Calculated properties

Q: What does LAK on r²SCAN geometries give for an O atom (bonded to 2 Ga and 1 Zn; 3.28 Å from the defect) at interstitial H (charge -1; as H on metal; nearest metals Zn at 1.6 Å, Zn at 2.0 Å, Zn at 2.7 Å, Zn at 2.9 Å and Zn at 3.0 Å) in amorphous Ga-Zn-O with Ga:Zn = 1:2 (remark: such values missed their lab check; a learned potential made the glass; usually not the lowest form at this charge; includes a lasting rearrangement of the glass)?
A: The ¹⁷O NMR quadrupolar coupling parameter C_Q is 5.17 MHz.

Task: estimate the r²SCAN molecular dynamics result for the recoil ejection of Zr from the surface of reconstructed, unterminated monoclinic ZrO<sub>2</sub> (001) (Zr knocked outward at 0° to the surface normal, starting 0.92 Å below the highest atom, 5 Zr-O bonds to the substrate, 1.07 nm² supercell at 0 K) (remark: not checked against measurements; the free atom's calculated spin isn't the real one's).
Answer: estimated outward kinetic energy of the ejected ZrO<sub>2</sub> after a recoil of 13.21 eV 1.17 eV, estimated outward kinetic energy of the ejected ZrO<sub>2</sub> after a recoil of 14.58 eV 2.80 eV, estimated outward kinetic energy of the ejected ZrO<sub>2</sub> after a recoil of 18.82 eV 6.85 eV and estimated outward kinetic energy of the ejected ZrO<sub>2</sub> after a recoil of 31.36 eV 17.33 eV

Q: What does HSE06+D3(BJ)//r²SCAN+rVV10 give for a single Sb adatom on a MoTe<sub>2</sub> monolayer (adsorption only, no surface reaction) (remark: the same calculation in r2SCAN+rVV10 missed its lab check)?
A: The adatom adsorption energy vs. free atom, sign chosen so that positive means bound is 0.68 eV.

Q: What does r²SCAN+rVV10 give for an O atom (in C5H7NiO2; bonded to C and Ni; one of 2 alike) of the adsorbed product of the step Si-H* + Ni(acac)2 → Si-Ni(acac)* + Hacac on Si(100)-(2×1) with two H atoms per dimer, one at each end (coverage 0.85 × 10¹⁴ cm⁻²) (remark: the product may have lower forms)?
A: The r(O-C) is 1.27 angstrom, the r(O-Ni) is 1.90 angstrom and the z − z(top heavy atom of the adsorbate-free surface) is 1.6 angstrom.

Q: What does rev-vdW-DF2 give for the band of the rock of CH3 bonded to Si (the higher in wavenumber of 2 such; 3 modes per cell) at the reacting site after the step O-H* + SiMe3(NMe2) → O-SiMe3* + HNMe2 on hydroxylated monoclinic HfO2(-111), with 2.3 terminal OH and 2.3 bridging OH per nm² (1.3 nm² cell) (remark: such values missed their lab check in r2SCAN+rVV10; the product may have lower forms)?
A: The intensity-weighted mean harmonic frequency is 828 cm^-1.

Task: estimate the r²SCAN ΔSCF on r²SCAN+rVV10 geometries result for a C atom (bonded to 2 C and N) of intact adsorbed aniline on clean α-Al<sub>2</sub>O<sub>3</sub>(1-102) (coverage 0.82 × 10¹⁴ cm⁻²) (remark: not checked against measurements).
Answer: C 1s core-electron binding energy shift (ΔCEBE) relative to C bonded to N and 2 C in an isolated aniline molecule 0.20 eV, initial-state part of the C 1s shift (relative to C bonded to N and 2 C in gaseous aniline) 1.30 eV and final-state (screening) part of the C 1s shift (relative to C bonded to N and 2 C in gaseous aniline) -1.10 eV

Task: estimate the hybrid DFT (HSE06) result for a defect pair of a F-on-N substitution and a Mn-on-Ga substitution (F<sub>N</sub>–Mn<sub>Ga</sub>) in wurtzite gallium nitride (most stable geometry for each charge state) (remark: not checked against measurements).
Answer: defect level E(+1/-1) − E<sub>v</sub>, hydrostatic strain with ΔV/V₀ = -1.5% 3.034 eV, defect level E(+1/-1) − E<sub>v</sub>, hydrostatic strain with ΔV/V₀ = +1.5% 3.032 eV, (+1/-1) charge transition level above the VBM at -2% biaxial strain in the (001) plane 2.845 eV, Fermi level above E<sub>V</sub> at which the stable charge state changes between +1 and -1, for the lowest-energy defect orientation at -1% strain under uniaxial stress along [100] 2.951 eV and Fermi level above E<sub>V</sub> at which the stable charge state changes between +1 and -1, for the lowest-energy defect orientation at +1% strain under uniaxial stress along [100] 3.019 eV

Task: estimate the HSE06 on r²SCAN geometries result for the O atom (of those within 4 Å) whose 1s level changes most at an O vacancy holding one H (charge -1; with two electrons trapped on metals) in amorphous In-Ga-Zn-O (In:Ga:Zn = 1:4:1) (remark: such values missed their lab check; a learned potential made the glass; some sites may ionize in a larger cell; some sites include a lasting rearrangement of the glass; most sites are probably less stable than at charge +1).
Answer: mean absolute ¹⁷O NQCC (C_Q) of 26 oxygen sites 4.66 MHz, ¹⁷O NMR quadrupolar coupling magnitude abs(C_Q), lowest of 26 sites 1.89 MHz, upper end of the range of ¹⁷O C_Q magnitudes across 26 sites 7.76 MHz, 1σ scatter of absolute ¹⁷O C_Q values over 26 sites 1.47 MHz, 5-site mean of the magnitude of C_Q = eQV_zz/h for O-17 bound to 2 Ga and 1 Zn 5.14 MHz and average of abs(C_Q) for oxygen-17 over the 4 sites where it is bound to 3 Ga 5.72 MHz

Q: What does PBEsol on rescaled r²SCAN geometries give for the F_Rh–O_i pair (with F off-center) in rhodium [Fm-3m, cubic] (108-site cell, pair separation 2.81 Å, no common host neighbours, F with 3 and O with 4 Rh neighbours) (remark: not checked against measurements; may include binding to the vacancy beside F; the interaction reaches far, so further shells and periodic images may matter)?
A: The E<sub>bind</sub> (> 0 attractive, < 0 repulsive) is 0.341 eV.

Task: estimate the ωB97M-V/C-PCM//B3LYP-D4 result for water attack on cluster-modeled SiCN (SiF<sub>3</sub>-NHCH<sub>3</sub>) with Si-N bond rupture in aqueous solution (associative route in pure H₂O, 3 explicit waters in addition to the reactants) (remark: this method missed its lab check; a structure keeps a stray imaginary mode).
Answer: G<sub>rel</sub> of the 2nd TS (H transfer, 25 °C, reference: reactants at infinite separation) 25.4 kJ mol⁻¹

Q: What does rev-vdW-DF2//r²SCAN+rVV10 give for CF<sub>2</sub> adsorbed on fluorinated hexagonal La<sub>2</sub>O<sub>3</sub>(0001) with 15.0 F per nm² (0.83 intact molecules per nm²) (remark: not checked against measurements; one of several forms of this termination; the surface is metastable, as it has a lower form)?
A: The E<sub>slab</sub>+ads − E<sub>slab</sub> − E<sub>ads</sub>,free is -0.47 eV.

Q: What does RPBE give for diffusion of the Si<sub>Ni</sub>-Vac<sub>Ni</sub> complex in fcc nickel (path: the lowest for long-range travel) (remark: a rival form or path lies close; this method missed its lab check)?
A: The activation volume for migration (positive when the barrier increases with pressure) is 1.9 Å3, the dE_m/dε for in-plane biaxial strain, (111) plane (ε > 0 in tension, min. over orientations) is -38 meV/%, the dE_m/dε for in-plane biaxial strain, (111) plane (ε > 0 in tension, max. over orientations) is -12 meV/%, the minimum strain derivative of the migration barrier over orientations, uniaxial stress along [100] (tensile strain positive) is -68 meV/% and the maximum strain derivative of the migration barrier over orientations, uniaxial stress along [100] (tensile strain positive) is 25 meV/%.

Task: estimate the HSE06-D3(BJ)//r²SCAN+rVV10 result for the etch step *Zn + *OH + HF(g) + H2O(g) → *Zn-F + H2O(g) + H2O(g) (HF turning OH into H2O, with H2O as the proton's relay) on hydroxylated wurtzite ZnO(0001), with 5.6 bridging OH per nm² (1.08 nm² cell) (remark: not checked against measurements; a higher saddle may lie on the way; other bonds change too; the polar slab has an unscreened field; the saddle covers only a later part of the step).
Answer: E<sub>act</sub> (measured from the beginning of the reaction pathway) 0.39 eV and E(TS) − E(separated reactants) -2.29 eV

Task: estimate the DFT-PBEsol result for Mo<sub>3</sub>Al [Pm-3n, cubic] (Cr<sub>3</sub>Si-type, uniaxial tension along [110], other stress components relaxed) (remark: not checked against measurements).
Answer: nominal tensile strain at the stress maximum 22.5 %

Q: What does PBEsol ΔSCF on r²SCAN geometries give for a defect pair of a Si-on-As substitution and a Sn-on-Ga substitution (Si<sub>As</sub>–Sn<sub>Ga</sub>) in cubic gallium arsenide (charge 0, atom: Sn with 1 Si at 2.53 Å and 3 As at 2.61 Å, part of the defect) (remark: such values missed their lab check, which had only other elements; one k-point can split like atoms by about 0.3 eV)?
A: The Sn 3d core-level shift with respect to Sn_Ga in the +1 charge state is -0.53 eV.

Task: estimate the DFT (r2SCAN) result for an In atom (bonded to 5 O and 1 H; to 6 O without the defect; 1.81 Å from the defect) at an O vacancy holding one H (charge -1; as H on metal; the missing O was bonded to 2 In and 2 Zn; nearest metals Zn at 2.0 Å, In at 2.0 Å, Zn at 2.2 Å, In at 2.4 Å and Zn at 3.1 Å) in amorphous In-Ga-Zn-O (In:Ga:Zn = 5:1:6) (remark: such values missed their lab check, which had only other elements; a learned potential made the glass; it may ionize in a larger cell; metals trap two of the electrons, and in HSE06 such forms are almost never as stable as charge +1).
Answer: C_Q(¹¹⁵In) -321 MHz and asymmetry parameter of the nuclear quadrupole interaction 0.35

Task: estimate the r²SCAN+rVV10//rev-vdW-DF2 result for the reaction AlH2(dmap)* → AlH(dmap)* + H* on Al/Cu-terminated η2-CuAl(001) (axes b < c < a) (dmap: 1-dimethylamino-2-propoxide) (remark: this method puts whole depositions too far uphill).
Answer: reaction energy E<sub>rxn</sub>, non-interacting separate adsorbates 0.44 eV

Task: estimate the DFT (r2SCAN) result for amorphous Ru<sub>37</sub>Ta<sub>37</sub>N<sub>26</sub> with one Ta atom replaced by K (sample mean, one value per site) (remark: not checked against measurements; a learned potential made the glass; some hops differ from the host atom's; only 2 sites gave a value; sites were chosen for an easy hop of the host's atom).
Answer: E<sub>bind</sub> to an adjacent Ta vacancy (> 0 for attraction) 0.15 eV

Task: estimate the r²SCAN+rVV10 result for a wurtzite-phase Al<sub>0.67</sub>Sc<sub>0.33</sub>N(0001) layer between two platinum (111) contacts held at the same potential (8 cation planes thick, ordered alloy with zigzag chains of the rarer cation, fcc Pt strained to fit the film, abrupt single-domain model, with Mo in place of the metal of the electrode's first plane at its top interface) (remark: not checked against measurements; an electrode reconstructed).
Answer: ΔΦ<sub>Bn</sub> (mean of top and bottom interfaces, up minus down polarization) 0.12 eV, E<sub>up</sub> − E<sub>down</sub> per unit area 2.31 J/m2 and first-order offset voltage applied to the top electrode to make P<sub>up</sub> and P<sub>down</sub> equally stable -1.04 V

Task: estimate the r²SCAN ΔSCF result for a Zn atom (neighbours O at 1.94, 2.00 and 2.02 Å; H at 1.61 Å; nearest metal In at 2.85 Å; 1.61 Å from the defect) at an O vacancy with one H 4.0 Å away (charge -1; as H on metal; the missing O was bonded to 4 Zn; the metals nearest to the vacant site are In at 1.9 Å, Zn at 2.0 Å, Zn at 2.0 Å, Zn at 2.0 Å and In at 3.2 Å) in amorphous In-Zn-O with In:Zn = 1:5 (remark: not checked against measurements; a learned potential made the glass; it may ionize in a larger cell; metals trap two of the electrons, and in HSE06 such forms are almost never as stable as charge +1; without the cell's charged background, about 0.2 eV higher per unit of positive charge).
Answer: core-electron binding energy shift ΔCEBE of Zn 2p from the Zn mean in the defect-free film -0.09 eV

Task: estimate the ωB97M-V/SMD//B3LYP-D4 result for Si-N bond scission by aqueous HF in Si(NH<sub>2</sub>)<sub>3</sub>-NH<sub>2</sub> (a model cluster for Si3N4) (1 more explicit water molecule(s), etchant 1 M, non-lowest associative channel) (remark: this method missed its lab check; ωB97M-V's Si-N barriers are far below those from measured etch rates).
Answer: Gibbs energy of activation at 25 °C taken as the largest increase from the reactants or any preceding minimum 15.9 kJ mol⁻¹

Task: estimate the transition-state theory on ωB97M-V//r²SCAN+rVV10 result for the reaction O-Ni(C5H5)* + N2H4 → O-Ni(NHNH2)* + CpH (co-reactant's ligand exchange; following O-H* + NiCp2 → O-Ni(C5H5)* + CpH; the grafted Ni is bonded to one O of the surface) on α-cristobalite SiO2(101) with 4.9 single silanols per nm² (1.63 nm² cell) (remark: r2SCAN+rVV10 missed its lab check on barriers).
Answer: log10 of the rate coefficient in s⁻¹ for crossing the barrier out of the adsorbed state at 400 °C -0.8

Q: What does DFT (r2SCAN) give for an O atom (bonded to 2 In and 1 Ga; 3.93 Å from the defect) at interstitial H (charge +1; as a hydroxyl; nearest metals In at 2.5 Å, In at 2.6 Å, In at 2.8 Å, Ga at 2.9 Å and In at 3.0 Å) in amorphous In-Ga-O with In:Ga = 2:1 (remark: not checked against measurements; a learned potential made the glass; includes a lasting rearrangement of the glass; without the cell's charged background, about 0.2 eV higher per unit of positive charge; with the core hole its sign may differ)?
A: The initial-state O 1s binding energy relative to the average for oxygen in the defect-free film is 0.18 eV and the initial-state O 1s core-level shift (CLS) from the same atom's binding energy in the pristine structure is 0.18 eV.

Task: estimate the hybrid DFT (HSE06) result for a Ga atom (bonded to 3 N at 1.86 to 1.87 Å; 2.4 Å from the defect's centre; 4.1 Å into the GaN from the interface at the N face (000-1) of GaN) at an N vacancy (charge +3; 3.3 Å into the GaN from the interface at the N face (000-1) of GaN) in a stack of Si<sub>3</sub>N<sub>4</sub> on polar-face GaN (remark: one small model of the interface).
Answer: ground-state intrinsic atomic orbital (IAO) charge on the gallium atom 0.89 e

Q: What does DFT (r2SCAN) give for Al on Ge's site next to interstitial H in α-quartz GeO2 [P3121] (charge 0, C1 symmetry, local vibrational mode: the 6th highest of 6, in a phonon gap) (remark: its lab check passed, but had no case like this; may lie within the host's longitudinal optical band)?
A: The harmonic frequency is 345 cm^-1.

Task: estimate the HSE06 on r²SCAN geometries result for a Zn atom (bonded to 5 O; 3.81 Å from the defect) at an O vacancy (charge 0; the missing O was bonded to 1 In, 1 Ga and 1 Zn; nearest metals Ga at 1.7 Å, Zn at 1.7 Å, In at 2.2 Å, In at 3.0 Å and Zn at 3.3 Å) in amorphous In-Ga-Zn oxide (In:Ga:Zn = 2:1:3) (remark: such values missed their lab check; a learned potential made the glass).
Answer: C_Q(⁶⁷Zn) 7.1 MHz

Task: estimate the DFT (r2SCAN) result for an extra Ga atom in amorphous W50Si20N30 (relaxed from the largest voids, mean over sites) (remark: a learned potential made the glass).
Answer: Bader effective charge of Ga at its stable site, positive for electron loss 0.13 e, QTAIM atomic volume of Ga at the equilibrium position 13.1 Å3, atomic magnetic moment of Ga at a local energy minimum 0 μ_B and equilibrium distance between Ga and the closest atom 2.35 angstrom

Q: What does r²SCAN+rVV10//rev-vdW-DF2 give for the conversion of Si<sub>3</sub>H<sub>8</sub>* and Br* into SiH<sub>3</sub>SiH<sub>2</sub>SiH<sub>2</sub>* and HBr* over the silicon-terminated (10-11) facet of hexagonal MoSi<sub>2</sub> (remark: the same calculation in rev-vdW-DF2 missed its lab check; the surface itself rearranges)?
A: The energy barrier measured from the isolated adsorbed reactants is 1.98 eV.

Task: estimate the ωB97X-D3(BJ) result for the reactant complex of the gas-phase abstraction Ni(EtCp)2 + F → Ni(cyclo[C(CHCH3)CHCHCHCH])(EtCp) + HF (multiplicity = 2).
Answer: scissile C–H bond distance 1.10 angstrom, Mayer bond order of the C–H bond broken in the reaction 0.92, fluorine–hydrogen distance for the bond that the reaction forms 2.90 angstrom and MBO of the F–H bond that forms in the reaction 0.00

Q: What does r²SCAN+rVV10 give for the reaction O-H* + In(NMe2)3 → O-In(NMe2)2* + HNMe2 (first ligand exchange) on amorphous InGaZnO<sub>4</sub> with a surface OH density of 6.9 nm⁻² (simulation cell of area 1.16 nm²) (remark: one patch of a glass that a learned potential made)?
A: The highest occupied level of the slab relative to the vacuum level before the reaction is -5.87 eV, the lowest unoccupied orbital energy of the unreacted slab on the vacuum scale is -4.00 eV and the outward dipole moment of the cell at the transition state relative to the unreacted surface is 0.34 e Å.

Task: estimate the LAK on r²SCAN geometries result for an In atom (bonded to 4 O; 3.51 Å from the defect) at two interstitial H from a split H2 (charge 0; as one H on metal and a hydroxyl; the metals nearest to either H are Zn at 1.6 Å, Zn at 2.3 Å, Zn at 2.4 Å, Zn at 2.4 Å and Zn at 2.6 Å) in amorphous In-Zn-O with In:Zn = 1:3 (remark: such values missed their lab check, which had only other elements; a learned potential made the glass; the sign means little, as η is near 1).
Answer: C_Q(¹¹⁵In) 189 MHz

Task: estimate the r²SCAN+rVV10 result for a shorted capacitor of tetragonal (P4mm) PbTiO3 (001) on SrO-ended SrRuO3(001) and under Pt(001) (17 cation planes thick, ending in TiO2, cubic perovskite SrRuO3 and fcc Pt strained to fit the film, abrupt single-domain model, polarized away from the top interface, planes counted from the interface that the polarization points away from) (remark: not checked against measurements).
Answer: layer-averaged cation Bader charge (cation layer 1) 2.23 e, layer-averaged cation Bader charge (cation layer 2) 1.44 e, layer-averaged cation Bader charge (cation layer 3) 2.30 e, layer-averaged cation Bader charge (cation layer 4) 1.43 e, layer-averaged cation Bader charge (cation layer 5) 2.30 e and layer-averaged cation Bader charge (cation layer 6) 1.43 e